Computed values

According to RPBE, Ag1 Al1 Cu2 in P3̄m1 has a calculated energy band gap of 0.00 eV.
At the PBE level, hcp magnesium metal (+1.5% biaxial strain in the (10-10) plane) shows a density of states within about 0.2 eV of the Fermi energy of 0.420 states/eV per atom, a polarization-averaged intraband plasma energy of 7.932 eV, a product of resistivity and electron mean free path, averaged over directions of 9.317 10⁻¹⁶ Ω m² and an average in-plane stress (σxx + σyy)/2 (tensile > 0) of 0.551 GPa.